Computed values

Ga impurity in the Σ5 (001) twist GB of bcc Mo, Mo substitutional site, 0.4 Å off the boundary plane, 1 solute/0.99 nm² by r2SCAN (remark: this method missed its lab check) => segregation energy relative to a substitutional site in bulk Mo (negative = favorable segregation) -0.61 eV